First-principles data

According to r2SCAN ΔSCF, a defect pair of sulfur on the oxygen site and fluorine at an interstitial site in baddeleyite-type HfO₂ (charge +1, on the O site with 3 Hf at 2.04 to 2.14 Å, atom: Hf with 6 O at 2.07 to 2.23 Å, 1 F at 2.16 Å and 1 S at 2.93 Å, 2.2 Å from the defect) (remark: such values missed their lab check, which had only other elements; the frozen core may make Hf's shifts 10 to 20% too large) has a Hf 4f core-level shift relative to the perfect crystal of 0.40 eV, a Hf 4f BE shift due to initial-state effects, relative to the perfect lattice of 0.49 eV and a final-state contribution to the Hf 4f core-level shift relative to the perfect crystal of -0.09 eV.
At the r2SCAN ΔSCF level, Y on Zr's site next to a vacancy of O in HfZrO4 (Pc) (polar orthorhombic phase, Hf and Zr in alternate (001) planes, charge +1, on the O site with 2 Zr at 2.04 to 2.16 Å and 1 Hf at 2.13 Å, atom: Hf with 6 O at 2.02 to 2.16 Å, 2.4 Å from the defect) (remark: such values missed their lab check, which had only other elements; the frozen core may make Hf's shifts 10 to 20% too large) shows a Hf 4f core-level shift relative to the perfect crystal of 0.22 eV, a Hf 4f BE shift due to initial-state effects, relative to the perfect lattice of 0.22 eV and a final-state contribution to the Hf 4f core-level shift relative to the perfect crystal of 0.00 eV.
At the HSE06 ΔSCF level, a Hf atom (bonded to 6 O at 2.00 to 2.44 Å and 1 Hf at 3.60 Å; 1.9 Å from the defect's centre; 3.7 Å into the amorphous HfO2 from the interface) at an O vacancy (charge 0; 4.1 Å into the amorphous HfO2 from the interface) in a stack of a-HfO₂-coated a-Al₂O₃ (remark: atoms' shifts narrowly missed their lab check; one small model of the interface; the frozen core made Hf's shifts 21% too large in test molecules) shows a hafnium 4f binding energy minus its average over the interior of the amorphous HfO₂ lacking the defect of -0.90 eV.
At the r2SCAN ΔSCF on HSE06 geometries level, a Hf atom (bonded to 7 O at 1.94 to 2.65 Å; 0.6 Å into the monoclinic HfO2 from the interface) in a stack of monoclinic-phase (001) HfO₂ on top of a-SiO₂ (remark: atoms' shifts narrowly missed their lab check; one small model of the interface; the frozen core made Hf's shifts 21% too large in test molecules) shows a Hf 4f photoemission peak shift on the binding-energy scale, measured from the mean position inside the monoclinic-phase HfO₂ of 0.12 eV.
At the LAK ΔSCF on r2SCAN geometries level, a Hf atom (bonded to 1 N at 1.99 Å and 5 O at 2.04 to 2.36 Å; bonded to the added N; 3.0 Å into the monoclinic HfO2(010) from the electrode's outer plane) at interstitial N (1.7 Å into the monoclinic HfO2(010) from the electrode's outer plane) in a stack of metal-insulator-metal stack of monoclinic (010) HfO₂ with (001) TiN electrodes and an additional oxygen dose of 3.7 × 10¹⁴ atoms/cm² (remark: atoms' shifts narrowly missed their lab check; one small model of the interface; includes a wider rearrangement of the stack; the shift's zero is unsure by a few tenths of an eV; the frozen core made Hf's shifts 21% too large in test molecules) shows a Hf 4f core-level binding-energy shift ΔEB from the mean peak position 3 to 5.5 Å from the metal in monoclinic HfO₂(010) with the defect absent of -0.88 eV.